{"formula": "α-Cs2CdI4", "sg": "P21/m", "case": "neutral I vacancy (3-fold site), 28-atom cell, from the pure elements", "xc": "HSE", "remark": "doubtful: it includes the strain energy of another functional's geometry", "defect formation energy [eV]": 2.57}
{"formula": "CoFe", "sg": "Pm-3m, no. 221", "case": "(110)-oriented surface, thickness t = 9.9 Å", "xc": "LDA", "surface energy [J/m²]": 2.83}
{"formula": "InAl2NAs2", "case": "(11-20) film, about 8 Å thick (on the ordered crystal's own axes), with Sb for the outermost As", "xc": "HISS", "electron affinity [eV]": 3.82}
{"formula": "Al2GeSe", "sg": "I-42d, no. 122", "case": "(110)-oriented surface, thickness t = 6.1 Å", "xc": "SOGGA", "remark": "doubtful: it includes the strain energy of another functional's geometry", "surface energy [J/m²]": 0.73}